DFT results

[PBE] barium strontium tin oxide BaSr2Sn3O9 in P4/mmm (remark: doubtful: it includes the strain energy of another functional's geometry): formation energy = -2.0 eV per atom